## Ir2CoSi [Cmcm, orthorhombic]
DFT (r2SCAN) results
atomic volume: 13 Å³ per atom